{"compound": "Ba6NiCu", "space_group": "P-31c", "method": "r2SCAN", "enthalpy of formation [eV per atom]": 0.04}
{"compound": "Mo4Y2O15", "space_group": "No. 14", "system": "substitutional Cr on the Y site", "method": "the study of a defect (r²SCAN, against HSE06's band edges)", "E_form (mid-gap Fermi level, growth conditions favoring the defect) [eV]": 1.40}
{"compound": "Hf4CN", "space_group": "No. 109", "system": "O in an interstitial position", "method": "PBEsol", "Eb of one added O atom [eV]": 4.72, "relaxation volume of one O interstitial [Å3]": -0.4, "total magnetic moment of the cell with one extra O atom relative to the pristine cell [μ_B]": 0.00}
{"compound": "Sr3PrMg8P8O32", "space_group": "No. 1", "method": "PBEsol", "mass per unit volume [g/cm^3]": 3.17, "formation energy with respect to competing phases [meV per atom]": 64}
{"compound": "PtZnO3", "space_group": "No. 148", "method": "HSE06", "computed band-gap energy [eV]": 3.31}
{"compound": "Hg2MgTe3(010)", "space_group": "No. 9", "method": "RPBE", "remark": "relaxed again to a volume 10% larger than its try's", "Ead of H using RPBE [eV]": 1.12}
{"compound": "BaNdCo2O5", "space_group": "Pmmm", "method": "r2SCAN", "remark": "4f moments left out; the magnetic order is undecided", "maximum local moment m_max [μ_B]": 2.57, "saturation magnetisation μ_0M_s [T]": 0.09, "absolute DOS spin polarization at EF [%]": 12, "E(lowest non-FM order) − E(FM) [meV per magnetic atom]": -77}
{"compound": "SnPb3Te4(110)", "space_group": "No. 123", "method": "band alignment in G0W0 (on r²SCAN's bands)", "IP (G0W0) [eV]": 4.71, "G0W0 electron affinity of the most stable surface [eV]": 4.01}